Computed values

Mg4Ta2Pd3Ir3 (P4/mmm); r²SCAN+rVV10; cell volume per atom: 15 Å3/atom
SbSe (Imm2, no. 44), -4.5% isotropic strain within the (010) plane; r²SCAN+D3(BJ); longest Sb–neighbour distance in the first coordination sphere: 2.949 angstrom; strain component in the direction normal to (010): 1.379 %